When LiInHf2O6 in R3 is calculated with SevenNet-0 (machine-learned potential), the elastic stiffness c44 is 43.94 GPa, the Poisson's ratio (Hill) is 0.293, the polycrystalline longitudinal sound velocity is 4.790 km s⁻¹, the transverse acoustic velocity vT in polycrystalline form is 2.590 km s⁻¹ and the Debye temperature from elastic constants is 371.0 K.